Computed values

crystal & symmetry & case & functional & remark & result \\
\hline
MgLiSn & F-43m & (110) face, 9.0 Å film & PBEsol & - & mean nearest-neighbor separation 2.760 Å; slab thickness between the outermost nuclei 7.402 Å; shortest interatomic distance 2.634 Å \\
Pb3Sn & - & (0001) thin film, about 11 Å thick, with In for the outermost Pb & PBEsol & - & mean nearest-neighbor separation 3.342 Å; z_max − z_min of the atomic positions 8.250 Å; minimum distance d_min from a substitution site to any atom in the rest of the slab 3.375 Å \\
trigonal tellurium & P3121 & (0001) face, 5.9 Å film & PBEsol & - & mean nearest-neighbor separation 3.022 Å; slab thickness between the outermost nuclei 3.452 Å; shortest interatomic distance 3.022 Å \\
NaCl-type yttrium monoarsenide & - & (001) face, 11.5 Å film & r²SCAN & - & mean nearest-neighbor separation 2.872 Å; slab thickness between the outermost nuclei 8.856 Å; shortest interatomic distance 2.829 Å \\
CoAl6 & - & (100) thin film, about 9 Å thick ({310} on the underlying cubic axes), with Ru for the outermost Al & PBE & - & mean nearest-neighbor separation 2.478 Å; z_max − z_min of the atomic positions 6.420 Å; minimum distance d_min from a substitution site to any atom in the rest of the slab 2.414 Å \\
wurtzite GaN & P63mc & (10-10) surface, 11.0 Å film & PBEsol & - & mean nearest-neighbor separation 1.890 Å; slab thickness between the outermost nuclei 9.147 Å; shortest interatomic distance 1.810 Å \\
TiMoAl4 & P2/m & (100) face, 12.2 Å film & PBE & - & mean nearest-neighbor separation 2.671 Å; slab thickness between the outermost nuclei 10.48 Å; shortest interatomic distance 2.616 Å \\
TaW & C2/m & (100) face, 11.2 Å film & PBEsol & - & mean nearest-neighbor separation 2.689 Å; slab thickness between the outermost nuclei 9.513 Å; shortest interatomic distance 2.602 Å \\
titanium(III) oxyfluoride & R-3m & (0001) face, 11.5 Å film & PBEsol & - & mean nearest-neighbor separation 2.087 Å; slab thickness between the outermost nuclei 10.34 Å; shortest interatomic distance 1.992 Å \\
ordered W0.5Mo0.5Te2 & Cm & atomically thin sheet, 1 layer & rVV10 & - & mean nearest-neighbor separation 2.764 Å; z_max − z_min of the atomic positions 3.658 Å; unit-cell parameter a 3.592 Å; b-axis length 6.224 Å \\
CoAgAl & I4mm & (100) face, 4.4 Å film & PBE & - & mean nearest-neighbor separation 2.478 Å; slab thickness between the outermost nuclei 3.696 Å; shortest interatomic distance 2.213 Å \\
VMnAlB2 & Amm2 & (010) face, 8.7 Å film & PBEsol & doubtful & mean nearest-neighbor separation 1.996 Å; slab thickness between the outermost nuclei 7.363 Å; shortest interatomic distance 1.713 Å \\
nickel monoselenide & P4/nmm & atomically thin sheet, 1 layer & PBE+D3(BJ) & doubtful & mean nearest-neighbor separation 2.332 Å; z_max − z_min of the atomic positions 2.697 Å; unit-cell parameter a 3.806 Å \\
BaSrF2I2 & P21/m & (010) face, 9.1 Å film & PBEsol & - & mean nearest-neighbor separation 2.667 Å; slab thickness between the outermost nuclei 7.261 Å; shortest interatomic distance 2.237 Å \\
Zr2TiNbN4 & C2/m & (010) surface, 4.7 Å film & PBE & - & mean nearest-neighbor separation 2.139 Å; slab thickness between the outermost nuclei 3.056 Å; shortest interatomic distance 2.037 Å \\
ordered Sc0.5In0.5N & P4/mmm & (110) face, 4.5 Å film & PBEsol & - & mean nearest-neighbor separation 2.180 Å; slab thickness between the outermost nuclei 2.380 Å; shortest interatomic distance 2.085 Å \\
WGeSi & Cmcm & (001) face, 7.0 Å film & PBE & - & mean nearest-neighbor separation 2.551 Å; slab thickness between the outermost nuclei 5.289 Å; shortest interatomic distance 2.503 Å \\
Al3Sb2P & I-4m2 & (100) face, 6.4 Å film & PBE & - & mean nearest-neighbor separation 2.533 Å; slab thickness between the outermost nuclei 4.925 Å; shortest interatomic distance 2.374 Å \\
ordered Cd0.5Zn0.5Se & P3m1 & (11-20) face, 10.5 Å film & PBE & - & mean nearest-neighbor separation 2.499 Å; slab thickness between the outermost nuclei 9.004 Å; shortest interatomic distance 2.403 Å \\
B2 BeNi & - & (110) face, 7.3 Å film & r²SCAN & - & mean nearest-neighbor separation 2.217 Å; slab thickness between the outermost nuclei 5.583 Å; shortest interatomic distance 2.196 Å \\
antifluorite potassium chloroplatinate & - & (110) face, 6.9 Å film & PBEsol & - & mean nearest-neighbor separation 2.509 Å; slab thickness between the outermost nuclei 6.447 Å; shortest interatomic distance 2.309 Å \\
hafnium(IV) carbide & - & (110) thin film, about 10 Å thick, with Zr for the outermost Hf & PBE & - & mean nearest-neighbor separation 2.234 Å; z_max − z_min of the atomic positions 8.038 Å; minimum distance d_min from a substitution site to any atom in the rest of the slab 2.198 Å \\
Ni3Ti-type TiPd3 & - & (0001) face, 11.3 Å film & PBE & - & mean nearest-neighbor separation 2.647 Å; slab thickness between the outermost nuclei 9.088 Å; shortest interatomic distance 2.594 Å \\
NaCd & Pmmn & (010) surface, 7.8 Å film & PBEsol & - & mean nearest-neighbor separation 3.086 Å; slab thickness between the outermost nuclei 5.943 Å; shortest interatomic distance 3.035 Å \\